Simulation summary

r2SCAN+rVV10 run on amorphous Si3N4 with 4.3 F and 4.3 NH per nm², W atom (bonded to 6 F, and to N of the surface) of intact adsorbed WF6, coverage 0.86 per nm² (remark: one small patch, and a learned potential made the glass; the surface is metastable, as it has a lower form; at best metastable, as a reacted form is lower) finished: shortest bond length W-F = 1.85 Å, longest bond length W-F = 1.90 Å, bond length W-N (to the surface) = 2.28 Å, height above the adsorbate-free surface's top heavy atom = 1.2 Å